crystal	space group	case	method	result
Hf4ZnC2Sb	P-6m2	Nb substituting for Hf (site 1 of 2), 1 in 16	r2SCAN	cell parameter a 3.318 angstrom; cell parameter along the c axis 13.95 angstrom; average distance from the impurity site to the 3 nearest atoms 2.240 angstrom; ΔV_atom/V_atom -0.567 %
Ca2Ta2O7	Fd-3m	As substituting for O (next to 4 Ca), 1 in 28	r2SCAN	cell parameter a 10.57 angstrom; average distance from the impurity site to the 4 nearest atoms 2.611 angstrom; ΔV_atom/V_atom 3.418 %
ScHfRhCo	F-43m, No. 216	-	r2SCAN	cell parameter a 6.409 angstrom
Al3PAs2	Pm, No. 6	Sb atom occupying a P lattice site (SbP) (site 1 of 2), 1 in 8	r2SCAN	cell parameter a 6.904 angstrom; cell length b 3.987 angstrom; cell parameter along the c axis 9.767 angstrom; average distance from the impurity site to the 4 nearest atoms 2.601 angstrom; ΔV_atom/V_atom 1.532 %
VSn	I4/mmm, No. 139	-	r2SCAN	cell parameter a 3.196 angstrom; cell parameter along the c axis 14.92 angstrom; ρ_calc 7.396 g/cc; average nearest-neighbor distance 2.688 angstrom; shortest interatomic contact 2.538 angstrom
TaPt7	C2/m, No. 12	-	r2SCAN	cell parameter a 8.903 angstrom; cell length b 3.914 angstrom; cell parameter along the c axis 7.957 angstrom
In6Se5S	P3m1	Cl substituting for S, 1 in 4	r2SCAN+D3(BJ)	cell parameter a 4.012 angstrom; cell parameter along the c axis 25.14 angstrom; average distance from the impurity site to the 3 nearest atoms 2.754 angstrom; ΔV_atom/V_atom 0.703 %
Pt3Sn2	Cmcm, No. 63	-	r2SCAN	cell parameter a 3.845 angstrom; cell length b 12.60 angstrom; cell parameter along the c axis 7.803 angstrom
KZnP	P-6m2	-	HSE06	cell parameter a 4.082 angstrom; cell parameter along the c axis 5.156 angstrom
ScHf2B6	P-31m, No. 162	W atom occupying a Hf lattice site (WHf), 1 in 12	r2SCAN	cell parameter a 5.417 angstrom; cell parameter along the c axis 3.470 angstrom; average distance from the impurity site to the 12 nearest atoms 2.487 angstrom; ΔV_atom/V_atom -1.089 %
ordered ZnS0.4Te0.6	I-4m2, No. 119	Hg atom occupying a Zn lattice site (HgZn) (next to 4 S), 1 in 15	r2SCAN	cell parameter a 4.167 angstrom; cell parameter along the c axis 28.94 angstrom; average distance from the impurity site to the 4 nearest atoms 2.591 angstrom; ΔV_atom/V_atom 1.789 %
YSc4AlN6	Pmmm, No. 47	-	r2SCAN	cell parameter a 3.176 angstrom; cell length b 4.561 angstrom; cell parameter along the c axis 9.569 angstrom
VHf3TaS10	P3m1, No. 156	-	r2SCAN+D3(BJ)	cell parameter a 3.516 angstrom; cell parameter along the c axis 29.09 angstrom
In3SbS6	P21/m, No. 11	Hf atom occupying a Sb lattice site (HfSb), 1 in 4	r2SCAN	cell parameter a 10.76 angstrom; cell length b 3.861 angstrom; cell parameter along the c axis 12.72 angstrom; average distance from the impurity site to the 7 nearest atoms 2.639 angstrom; ΔV_atom/V_atom -0.505 %
TaNb4	I4/m	Sc substituting for Ta, 1 in 5	r2SCAN	cell parameter a 7.408 angstrom; cell parameter along the c axis 3.312 angstrom; average distance from the impurity site to the 8 nearest atoms 2.939 angstrom; ΔV_atom/V_atom 0.842 %
LaPtPdIn	P63mc, No. 186	-	r2SCAN	cell parameter a 4.643 angstrom; cell parameter along the c axis 9.444 angstrom; ρ_calc 10.46 g/cc; average nearest-neighbor distance 2.860 angstrom; shortest interatomic contact 2.775 angstrom
SnPtO4	I41md	-	r2SCAN	cell parameter a 6.564 angstrom; cell parameter along the c axis 6.400 angstrom
Ti3Al	P63/mmc	Y substituting for Ti, 1 in 18	r2SCAN	cell parameter a 5.804 angstrom; cell parameter along the c axis 4.680 angstrom; average distance from the impurity site to the 12 nearest atoms 2.966 angstrom; ΔV_atom/V_atom 3.025 %
Y2Ru3Ge5	C2/c	Si substituting for Ge (4-fold site), 1 in 20	r2SCAN	cell parameter a 13.65 angstrom; cell length b 9.827 angstrom; cell parameter along the c axis 5.740 angstrom; average distance from the impurity site to the 4 nearest atoms 2.429 angstrom; ΔV_atom/V_atom -0.379 %
Sc2ZrCo3	P-3m1, No. 164	Ir atom occupying a Co lattice site (IrCo) (next to 4 Sc and 4 Zr), 1 in 18	PBEsol	cell parameter a 4.404 angstrom; cell parameter along the c axis 10.78 angstrom; average distance from the impurity site to the 8 nearest atoms 2.745 angstrom; ΔV_atom/V_atom 0.892 %
ScInGa2N4	R-3m	-	r2SCAN	cell parameter a 3.130 angstrom; cell parameter along the c axis 30.36 angstrom
Ba3LaSn2O9	P-3m1, No. 164	Ga atom occupying a Sn lattice site (GaSn), 1 in 4	r2SCAN	cell parameter a 6.006 angstrom; cell parameter along the c axis 7.487 angstrom; average distance from the impurity site to the 6 nearest atoms 2.001 angstrom; ΔV_atom/V_atom -1.861 %
Al4ZrTiO10	Amm2, No. 38	-	HSE06	cell parameter a 9.981 angstrom; cell length b 3.603 angstrom; cell parameter along the c axis 9.433 angstrom
Nb2Mn3Rh	P63/mmc, No. 194	Ru atom occupying a Rh lattice site (RuRh), 1 in 6	r2SCAN	cell parameter a 4.752 angstrom; cell parameter along the c axis 8.283 angstrom; average distance from the impurity site to the 12 nearest atoms 2.667 angstrom; ΔV_atom/V_atom 0.001 %
D03 Mg3Y	Fm-3m, No. 225	-	r2SCAN	cell parameter a 7.312 angstrom
molybdenum mononitride (MoN)	P31c, No. 159	Mg atom occupying a Mo lattice site (MgMo) (site 1 of 2), 1 in 24	r2SCAN	cell parameter a 5.743 angstrom; cell parameter along the c axis 5.620 angstrom; ΔV_atom/V_atom -0.093 %
WMo4N5	P-6m2	P substituting for N (site 3 of 3), 1 in 20	r2SCAN	cell parameter a 2.885 angstrom; cell parameter along the c axis 14.38 angstrom; average distance from the impurity site to the 6 nearest atoms 2.341 angstrom; ΔV_atom/V_atom 2.602 %
magnesium peroxide (MgO2)	Pa-3, No. 205	As atom occupying a Mg lattice site (AsMg), 1 in 16	r2SCAN	cell parameter a 4.866 angstrom; ΔV_atom/V_atom 2.001 %
Ti5P3	P63/mcm, No. 193	Ta atom occupying a Ti lattice site (TaTi) (5-fold site), 1 in 20	r2SCAN	cell parameter a 7.270 angstrom; cell parameter along the c axis 5.052 angstrom; average distance from the impurity site to the 5 nearest atoms 2.589 angstrom; ΔV_atom/V_atom 0.091 %
Co2GaGe2	P-3m1	-	r2SCAN	cell parameter a 4.054 angstrom; cell parameter along the c axis 4.718 angstrom; ρ_calc 8.232 g/cc; average nearest-neighbor distance 2.375 angstrom; shortest interatomic contact 2.357 angstrom
pyrite-type SnO2	Pa-3	-	r2SCAN	cell parameter a 5.109 angstrom
MgIrAgIn	F-43m, No. 216	Cu atom occupying an Ag lattice site (CuAg), 1 in 8	r2SCAN	cell parameter a 6.465 angstrom; average distance from the impurity site to the 8 nearest atoms 2.742 angstrom; ΔV_atom/V_atom -0.904 %